compound & functional & dopant segregation energy referenced to the bulk [eV] \\
\hline
substitutional In on Ge site 4 (1 Ni and 4 Ge neighbors) in layer 2 of the a-Ni$_{0.50}$Ge$_{0.50}$/Ge interface (sample 2) & PET-MAD (a learned potential, unrelaxed) & -0.374 \\